Simulation summary

Mn₂Fe₃Ge₃ (space group R3̄m) was studied in PBEsol (remark: doubtful), where its net magnetic moment μ equals 0.3 μB per atom.
A neutral Pd-on-Ge antisite in Pd2Ge (space group I4/mmm) (24-atom cell) was studied in HSE06, where its DOS within ~0.4 eV of EF equals 0.272 states/eV per atom.
Within PBEsol, a Si substitutional on Pt in fluorite-type PtIn₂ (doped with 12.5% silicon) is found to have a DOS within ~0.4 eV of EF of 0.367 states/eV per atom.
A Cl substitutional on S in CrS₂ (space group Pa3̄) (doped with 12.5% chlorine) was studied in r²SCAN (remark: doubtful), where its spin polarization near the Fermi level equals 67.17 %.
A neutral Lu vacancy (8-fold site) in Lu5Rh3 (space group P63/mcm) (32-atom cell) was studied in r²SCAN, where its DOS within ~0.4 eV of EF equals 0.580 states/eV per atom.
Within HSE12s, the (100) facet of Pt₈In (space group I4/mmm) (12.6-Å-thick slab) is found to have a calculated band gap Eg of 0.0 eV.
The (100) facet of TaCo₃ (space group I4/mmm) (7.2-Å-thick slab) was studied in r²SCAN, where its DOS within ~0.2 eV of EF equals 0.766 states/eV per atom, its spin polarization near the Fermi level equals -37.00 % and its largest single-site spin moment (m_max) equals 1.948 Bohr magnetons.
Within r²SCAN+SOC, Au₄Ag₅InSn₂ (space group P3m1) is found to have a DOS within ~0.4 eV of EF of 0.299 states/eV per atom.
Within HSE06, Hf₂TaAg (space group Ama2) is found to have a DOS within ~0.4 eV of EF of 0.588 states/eV per atom.
Within r²SCAN+D3(BJ)-ATM, SrLaAgSTe₂ (space group Cmcm) is found to have a mh* (harmonic average over directions) of 0.570 m_0.
The (11-20) surface of GaAlNP (space group P3m1) (5.2 Å film) was studied in PBEsol+D3(BJ), where its EA equals 4.4 eV.
A Cl substitutional on Se (site 2 of 5) in ordered Cd₀.₅Zn₀.₅S₀.₃₇₅Se₀.₆₂₅ (space group P3m1) (1 of 15 replaced) was studied in r²SCAN, where its calculated largest gap near EF equals 0.960 eV and its calculated electronic gap between occupied and empty levels equals 0.000 eV.
The neutral Cd vacancy (site 1 of 3) in Cd₃Zn₄S₇ (space group Cm) (relative to the pure elements, supercell of 28 atoms) was studied in PBEsol, where its defect formation energy equals 3.8 eV.
Within HSE06, the (100) facet of ZnP₂ (space group Pna2₁) (9.2-Å-thick slab) is found to have an ionisation energy of 5.3 eV.
The neutral S vacancy (next to 2 Mo and 1 Ta) in a sheet of TaMo₂S₆ (27-site supercell) was studied in HSE06, where its DOS within ~0.4 eV of EF equals 0.160 states/eV per atom.
Within HSE06, SrAl₂Te₄ (space group I422) is found to have an E_f of -1.0 eV atom⁻¹.
ZrTi₂Se₆ (space group C2/m) was studied in rVV10, where its DOS within ~0.2 eV of EF equals 0.230 states/eV per atom.
Within r²SCAN+SOC, MgY₂Se₃ (space group I4/mmm) is found to have a DOS within ~0.2 eV of EF of 0.286 states/eV per atom.
Within PBEsol, ordered Cs₀.₅K₀.₅CdP (space group C2/m) is found to have an effective mass of electrons of 0.05 m_0.
Within r²SCAN+SOC, a Be substitutional on In in Pd₃In (space group Pm3̄m) (1 of 8 replaced) is found to have a ΔE_sub of 1.7 eV.
Within optB88-vdW, a C substitutional on B in YNi₃AuB (space group P3̄1m) (1 of 6 replaced) is found to have a DOS within ~0.4 eV of EF of 0.469 states/eV per atom.
The (010) facet of Ba₂ThCu₂Se₅ (space group C2/m) (6.3-Å-thick slab) was studied in HSE06, where its E_surf equals 0.7 J m-2.
Within HSE06, a neutral Na vacancy in CsRbNa2S2 (space group P4mm) (48-atom cell) (remark: doubtful: the k-mesh, or the interpolation on it, may be too coarse) is found to have a calculated largest gap near EF of 3.166 eV.
Within CHGNet 0.3.0 (machine-learned potential), the (101) facet of Mg₂TiAu₃ (space group P4/mmm) (12.1-Å-thick slab) is found to have an E_surf of 0.5 J m-2.